Calculated properties

Calculations on a neutral Ba vacancy (9-fold site) in Ba3Mg2Cu2Sb4 in P-3m1 (44-atom cell, from the pure elements) with MACE-MPA-0 (machine-learned potential) yield a ΔEf of 3.33 eV. Calculations on a neutral Ne interstitial in Mg3Pt3In2 in P63/mcm (32-atom cell, from the pure elements) with MACE-MPA-0 (machine-learned potential) yield a ΔEf of 0.20 eV. With DFT-r2SCAN, we obtain for a V_Au^{×} center in Ba2PdAuAl4 in Amm2, No. 38 (32-atom cell, from the pure elements) a ΔEf of 2.61 eV. With DFT (LDA), we obtain for a Ta_Li^{×} center in LiTaCoAl in F-43m, No. 216 (32-atom cell, from the pure elements) (remark: doubtful: it includes the strain energy of another functional's geometry) a ΔEf of 2.28 eV. With SevenNet-l3i5 (machine-learned potential), we obtain for a V_Co^{×} center (site 1 of 3) in NbWMoCo5 in Amm2, No. 38 (32-atom cell, from the pure elements) a ΔEf of 1.14 eV. Calculations on a V_As^{×} center (next to 3 Ir and 6 Zr) in ZrIrAs in P31m, No. 157 (27-atom cell, from the pure elements) with MACE-MPA-0 (machine-learned potential) yield a ΔEf of 2.17 eV. With PET-OMAD-S (machine-learned potential), we obtain for a N_i^{×} center in Mg3Ir2PtIn3 in P-62m, No. 189 (27-atom cell, from the pure elements) a ΔEf of 1.16 eV. With BLYP, we obtain for a Ge_Sc^{×} center in Sc2HfPd3Ge3 in Amm2, No. 38 (36-atom cell, from the pure elements) (remark: doubtful: it includes the strain energy of another functional's geometry) a ΔEf of 3.33 eV. With DFT-HSE06, we obtain for a neutral O vacancy in LiScC2O6 in R-3 (30-atom cell, from the pure elements) a ΔEf of 4.77 eV. With DFT (LDA), we obtain for a W_Ru^{×} center (site 2 of 2) in VWRu6 in P-6m2, No. 187 (24-atom cell, from the pure elements) (remark: doubtful: it includes the strain energy of another functional's geometry) a ΔEf of 0.01 eV. With DFT-PBEsol, we obtain for a Si_Co^{×} center (next to 8 Si) in MoCo3Si5 in I-4m2, No. 119 (36-atom cell, from the pure elements) a ΔEf of 2.54 eV. With MACE-MPA-0 (machine-learned potential), we obtain for a V_Cu^{×} center (6-fold site) in MgCu2O4 in Imma, No. 74 (28-atom cell, from the pure elements) (remark: doubtful: it relaxed to a cell whose proportions differ from the given one's by over 8%) a ΔEf of 3.97 eV. Calculations on a neutral P vacancy in KNa2Au3P2 in R-3m (32-atom cell, from the pure elements) with DFT-r2SCAN (remark: doubtful) yield a ΔEf of 1.95 eV. With SevenNet-0+D3(BJ) (machine-learned potential), we obtain for a neutral Sc vacancy (site 3 of 3) in YSc3C2S2 in P3m1 (32-atom cell, from the pure elements) a ΔEf of 6.42 eV. Calculations on a neutral Bi-on-Pd antisite (site 1 of 4) in Hf2Pd9Bi in P4/mmm (24-atom cell, from the pure elements) with DFT-HSE06 (remark: doubtful: it includes the strain energy of another functional's geometry) yield a ΔEf of 2.51 eV. With r²SCAN+D3(BJ), we obtain for a S_Sn^{×} center (site 1 of 2) in TiSn2PtS8 in P2/m, No. 10 (24-atom cell, from the pure elements) a ΔEf of 3.24 eV. Calculations on a V_Ta^{×} center in Ta2CSi in P63/mmc, No. 194 (32-atom cell, from the pure elements) with DFT-r2SCAN yield a ΔEf of 3.50 eV. With DFT-r2SCAN, we obtain for a Ge_Ga^{×} center (site 1 of 3) in Sr2ZnGa4Ge3 in P-4m2, No. 115 (40-atom cell, from the pure elements) a ΔEf of 0.56 eV. With DFT-PBEsol, we obtain for a neutral Te interstitial in Ni6AlTe2 in Cm (36-atom cell, from the pure elements) a ΔEf of 2.19 eV. Calculations on a V_Se^{×} center (site 2 of 2) in Pt3S2Se2Te2 in Cm, No. 8 (36-atom cell, from the pure elements) with r²SCAN+rVV10 (remark: doubtful: it includes the strain energy of another functional's geometry) yield a ΔEf of 1.90 eV. With r²SCAN+rVV10, we obtain for a V_Te^{×} center (site 2 of 4) in Ge3Sb2Se2Te4 in Cm, No. 8 (33-atom cell, from the pure elements) a ΔEf of 1.49 eV. With BEEF-vdW, we obtain for a V_N^{×} center in ZnHfN2 in I-42d, No. 122 (32-atom cell, from the pure elements) (remark: doubtful: it includes the strain energy of another functional's geometry) a ΔEf of 3.31 eV. Calculations on a neutral Nb vacancy in HfNbSeTe3 in Pm (24-atom cell, from the pure elements) with HSE06+D3(BJ) (remark: doubtful: it includes the strain energy of another functional's geometry) yield a ΔEf of 3.12 eV. Calculations on a V_Ba^{×} center (7-fold site) in Ba2CdSb2 in Cmc21, No. 36 (30-atom cell, from the pure elements) with DFT-r2SCAN yield a ΔEf of 4.39 eV. With DFT-PBEsol, we obtain for a Ga_i^{×} center in Mg3Y3Au2Ga in P-62m, No. 189 (27-atom cell, from the pure elements) a ΔEf of 1.13 eV. With DFT-PBEsol, we obtain for a Ni_Al^{×} center (next to 6 Al, 4 Mo and 2 Ni) in TiMoNi2Al4 in Pmm2, No. 25 (32-atom cell, from the pure elements) a ΔEf of 0.42 eV. Calculations on a V_Ca^{×} center (5-fold site) in Ca5TaN4F2 in Amm2, No. 38 (36-atom cell, from the pure elements) with DFT-PBEsol (remark: doubtful: a missing or small moment may come from starting with too little spin, or none) yield a ΔEf of -0.48 eV. Calculations on a neutral Se vacancy in Cs2SeF2Cl4 in I4/mmm (36-atom cell, from the pure elements) with r²SCAN+D4 yield a ΔEf of 7.53 eV. With TM, we obtain for a V_Zn^{×} center (site 2 of 5) in MgZn5Se2Te4 in P3m1, No. 156 (36-atom cell, from the pure elements) (remark: doubtful: it includes the strain energy of another functional's geometry) a ΔEf of 2.06 eV. With MACE-MPA-0 (machine-learned potential), we obtain for a V_O^{×} center (next to 1 Ag, 1 Pt and 2 Sc) in ScAgPtO4 in Imma, No. 74 (28-atom cell, from the pure elements) a ΔEf of 2.57 eV. Calculations on a Cd_Hg^{×} center (next to 4 S) in Cd5Hg2S6Se in Imm2, No. 44 (28-atom cell, from the pure elements) with OFR2 (remark: doubtful: it includes the strain energy of another functional's geometry) yield a ΔEf of -1.04 eV. Calculations on a neutral Sn interstitial in Pt9Sn2Sb in P4/mmm (24-atom cell, from the pure elements) with r²SCAN+SOC (remark: doubtful: it includes the strain energy of another functional's geometry) yield a ΔEf of 8.19 eV.